formula & symmetry & functional & remark & result \\
\hline
barium zinc bismuth fluoride BaZnBiF & P4/nmm & PET-MAD-S 1.6+D3(BJ) (machine-learned potential) & doubtful: the cell is unstable against strain in DFT & elastic tensor component C44 21.01 GPa; Hill-averaged Poisson ratio 0.277; aggregate compressional wave velocity V_P 3.046 km/s; transverse sound velocity v_t of the polycrystalline aggregate 1.691 km/s; Θ_D (elastic) 192.9 K \\
barium tantalum zirconium oxide Ba3TaZr2O9 & P4/mmm & SevenNet-0 (machine-learned potential) & - & elastic tensor component C44 69.60 GPa \\